DFT results

Compound & Symmetry & System & Functional & Remark & Result \\
\hline
extra beryllium atom in fluorosilicate glass (SiOF) with F content of 7% & - & q = +2, E$_F$ = E$_g$/2 above the VBM, average of the lowest-energy sites of all cells & PBEsol on r2SCAN geometries & not checked against measurements; the glass is a bond-switching model & solution energy (against bulk Be) 1.36 eV; solution energy (against a free Be atom) -2.63 eV \\
Ta$_5$N$_6$ & No. 193 & La interstitial & r²SCAN & not checked against measurements; the ideal crystal is unstable in this method & solution energy (against bulk La) 2.44 eV \\
an extra La atom in amorphous SiOₓ with x = 1.75 & - & charge +2, Fermi level at mid-gap, mean over cells' lowest sites & PBEsol on r2SCAN geometries & not checked against measurements; the glass is a bond-switching model & solution energy (against bulk La) 0.93 eV; solution energy (against a free La atom) -3.82 eV \\
one Sn interstitial in hydrogenated amorphous silicon carbide, a-SiC:H, at 42% H & - & charge 0 e, most stable site in each amorphous cell, cell-averaged & r²SCAN & not checked against measurements; the glass is a bond-switching model & solution energy (against bulk Sn) 1.79 eV; solution energy (against a free Sn atom) -1.34 eV \\
palladium silicide (Pd$_2$Si) & No. 189 & Co incorporated on the Si sublattice, energetically preferred site among the inequivalent ones & RPBE on r2SCAN geometries & not checked against measurements & solution energy (against bulk Co and bulk Si) 2.24 eV \\
nickel monosilicide (NiSi) & No. 62 & Rh incorporated on the Ni sublattice, element-rich limits at μ$_i$ = μ$_i$(pure element) or where a vacancy formation energy reaches zero, other compounds neglected & RPBE on r2SCAN geometries & not checked against measurements & solution energy (Ni-rich, Rh from bulk Rh) -0.64 eV; solution energy (Si-rich, Rh from bulk Rh) -1.56 eV \\
osmium (Os) & No. 194 & Cd substitutional & RPBE on r2SCAN geometries & not checked against measurements & solution energy (against bulk Cd) 2.68 eV \\
Y atom inserted into amorphous TiSi & - & optimized from starting points in the largest free-volume pockets, avg. over sites & r²SCAN & not checked against measurements; a learned potential made the glass & solution energy (against bulk Y) 0.03 eV \\
Ga atom inserted into amorphous ZrO$_2$ & - & q = +3, E$_F$ = E$_g$/2 above the VBM, average of the lowest-energy sites of all cells & DD-PBE0 on r2SCAN geometries & not checked against measurements; a learned potential made the glass & solution energy (against a free Ga atom) -4.74 eV \\
AlTi$_2$C & No. 194 & Au interstitial & RPBE on r2SCAN geometries & not checked against measurements & solution energy (against bulk Au) 0.24 eV \\
tantalum hemicarbide (Ta$_2$C) & No. 164 & Zn incorporated on the Ta sublattice, element-rich limits at μ$_i$ = μ$_i$(pure element) or where a vacancy formation energy reaches zero, other compounds neglected & RPBE on r2SCAN geometries & not checked against measurements & solution energy (Ta-rich, Zn from bulk Zn) 2.96 eV; solution energy (C-rich, Zn from bulk Zn) 1.97 eV \\
ruthenium(IV) oxide (RuO$_2$) & No. 136 & Cl interstitial, most stable configuration, Cl on the site of a displaced O atom, 3 Ru and 8 O neighboring Cl, host O left off lattice positions, relative to Cl$_2$ gas & RPBE on rescaled r2SCAN geometries & not checked against measurements; run without spin, though r2SCAN would give the crystal moments & solution energy (without zero-point energy) 5.30 eV; solution energy (with zero-point energy from r2SCAN) 5.35 eV \\
titanium disilicide (TiSi$_2$) & No. 63 & Pd interstitial & RPBE on r2SCAN geometries & not checked against measurements & solution energy (against bulk Pd) 1.48 eV \\
added Sb atom in a-Si:H (H content 10 at.%) & - & q = +1, E$_F$ = E$_g$/2 above the VBM, average of the lowest-energy sites of all cells & r²SCAN & not checked against measurements; a learned potential made the glass; the glass settled further in some cells & solution energy (against bulk Sb) 0.02 eV; solution energy (against a free Sb atom) -2.52 eV \\
iridium monosilicide (IrSi) & No. 62 & Zr incorporated on the Ir sublattice, element-rich limits at μ$_i$ = μ$_i$(pure element) or where a vacancy formation energy reaches zero, other compounds neglected & PBEsol on r2SCAN geometries & not checked against measurements; may not be converged with the cell's size & solution energy (Ir-rich, Zr from bulk Zr) 0.46 eV; solution energy (Si-rich, Zr from bulk Zr) -0.99 eV \\
AlSc & No. 221 & Ag incorporated on the Sc sublattice, element-rich limits at μ$_i$ = μ$_i$(pure element) or where a vacancy formation energy reaches zero, other compounds neglected & optB86b-vdW on r2SCAN geometries & not checked against measurements & solution energy (Sc-rich, Ag from bulk Ag) 0.87 eV; solution energy (Al-rich, Ag from bulk Ag) -0.08 eV \\